Within PET-MAD-S 1.6 (machine-learned potential), TaWCN (Cm) is found to have an atomic volume of 10.7 Å³ per atom.